compound, space group, case, theory, remark, bulk modulus [GPa]
ordered AlAs0.5P0.5, P-6m2, superlattice with a 3 + 3 repeat, PET-MAD-S 1.6 (machine-learned potential), -, 96
NiAgIn4, P4/nbm, superlattice with a 1 + 1 repeat, SevenNet-0 (machine-learned potential), doubtful: it relaxed to a cell whose proportions differ from the given one's by over 8%, 59
YBiO3, P-3m1, 2 + 2 superlattice, SevenNet-0 (machine-learned potential), -, 127
HfMn2Co2Zn, Imm2, 1 + 1 superlattice, DFT (r2SCAN), not the ground state; doubtful: it relaxed to a cell whose proportions differ from the given one's by over 8%, 120